DFT results

## Cu2HgSnS4 (copper mercury tin sulfide) (I-42m, tetragonal)
r2SCAN meta-GGA results
volume per atom: 21.3 Å³ per atom